Compound; Symmetry; Theory; Remark; Enthalpy of formation [eV/atom]
CsMgZnBO3Br2; R3; r2SCAN meta-GGA; -; -2.2
Ca2PF; Pmmn; GGA-PBEsol; -; -2.2
Ba4SbTe2Cl; I4/mmm; MS1; -; -1.8
Pd3Pt3Ag2; P2/m; PET-OMAD-S (machine-learned potential); -; 0.0
Sc4Pd4Ag3Au; Imm2; PET-MAD-S 1.6 (machine-learned potential); -; -0.7
CuInGa4S8; P-42m; DFT-LDA; doubtful: it includes the strain energy of another functional's geometry; -0.7
ZrTa3Nb4; P4/mmm; HSE06 hybrid DFT; -; 0.1
Ce2Co2Si3Ge3; C2; r2SCAN meta-GGA; -; -0.6